Computed values

CoRuCaAs2 (#119) by HSE → average DOS within approximately ±0.2 eV of the Fermi level 0.280 states/eV per atom
MgSc4PdCu2 (R-3m), (11-20) surface, 7.0 Å film by LDA → average DOS within approximately ±0.2 eV of the Fermi level 1.107 states/eV per atom
Al3CoLa3Si2, thin film exposing the (10-10) face, slab thickness of about 12 Å, indexed in the ordered cell, La atoms nearest the surface replaced with Lu by HSE → average DOS within approximately ±0.2 eV of the Fermi level 0.392 states/eV per atom
Sn2RhLa (#63), (001) face, t_film = 4.6 Å by HSE12 → average DOS within approximately ±0.2 eV of the Fermi level 0.604 states/eV per atom
BiCa (#123), (110) face, t_film = 5.2 Å by BEEF-vdW → average DOS within approximately ±0.2 eV of the Fermi level 1.223 states/eV per atom
MnFe2PdNi2 (P4/mmm), (110) surface, 7.4 Å film by r²SCAN → average DOS within approximately ±0.2 eV of the Fermi level 0.631 states/eV per atom, spin polarization P close to the Fermi level -50.54 %, largest on-site spin moment 4.158 Bohr magnetons
CoRh4Ir5 (#123) by HSE → average DOS within approximately ±0.2 eV of the Fermi level 0.718 states/eV per atom, spin polarization P close to the Fermi level 1.93 %, largest on-site spin moment 2.208 Bohr magnetons
RhMg2Ca8, thin film exposing the (001) face, thickness: approx. 13 Å, indexing: ordered cell by HSE → average DOS within approximately ±0.2 eV of the Fermi level 0.752 states/eV per atom
AlCuAg (#11), (001) face, t_film = 8.2 Å by GGA-PBEsol → average DOS within approximately ±0.2 eV of the Fermi level 0.286 states/eV per atom
SnInCu (#129), (100) face, t_film = 11.2 Å by r²SCAN (remark: doubtful) → average DOS within approximately ±0.2 eV of the Fermi level 0.423 states/eV per atom
Au2InSb (#59), (100) face, t_film = 6.5 Å by r²SCAN → average DOS within approximately ±0.2 eV of the Fermi level 0.302 states/eV per atom
GaCoRhNb (#216), (110) face, t_film = 8.6 Å by BEEF-vdW → average DOS within approximately ±0.2 eV of the Fermi level 0.778 states/eV per atom, spin polarization P close to the Fermi level 8.54 %, largest on-site spin moment 0.902 Bohr magnetons
Bi4Rh (#125), (110) face, t_film = 19.9 Å by HSE (remark: doubtful) → average DOS within approximately ±0.2 eV of the Fermi level 0.404 states/eV per atom
AgAuPt2Sc4 (#166), (11-20) face, t_film = 4.7 Å by GGA-PBEsol → average DOS within approximately ±0.2 eV of the Fermi level 0.940 states/eV per atom
TiZr2HfN4 (#156), (11-20) face, t_film = 7.7 Å by MS1 → average DOS within approximately ±0.2 eV of the Fermi level 0.505 states/eV per atom
Zn3LaSi (#107), (100) face, t_film = 4.2 Å by HSE → average DOS within approximately ±0.2 eV of the Fermi level 0.441 states/eV per atom